First-principles data

GGA-PBEsol run on Zr₃Hf₂N₄ (P-3m1), (10-10)-oriented surface, 11.1 Å thick finished: E_surf = 2.66 J/m^2
r²SCAN run on Zr3GaN (Cmcm), (110) surface, 12.9 Å film finished: E_surf = 2.16 J/m^2
PBEsol+D3 run on Bi₂Cs₃Cl₉ (P321), (10-11)-oriented surface, 10.8 Å thick (remark: doubtful: it includes the strain energy of another functional's geometry) finished: E_surf = 0.23 J/m^2
LDA run on ScO (R-3m), (11-20)-oriented surface, 9.8 Å thick (remark: doubtful: it includes the strain energy of another functional's geometry) finished: E_surf = 1.30 J/m^2
HSE run on ZrCuGa (F-43m), (110) surface, 6.3 Å film (remark: doubtful: it includes the strain energy of another functional's geometry) finished: E_surf = 2.07 J/m^2
GGA-PBEsol run on Hf₄GePN₂ (P-6m2), (11-20)-oriented surface, 8.2 Å thick finished: E_surf = 2.05 J/m^2
PET-MAD-S 1.6+D3(BJ) (machine-learned potential) run on ordered Mg₀.₂₅Cd₀.₇₅S₀.₅Te₀.₅ (Cm), (010)-oriented surface, 8.7 Å thick finished: E_surf = 0.47 J/m^2
HSE run on NbTiHfSi₆ (Imm2), (110)-oriented surface, 4.6 Å thick (remark: doubtful: it includes the strain energy of another functional's geometry) finished: E_surf = 1.55 J/m^2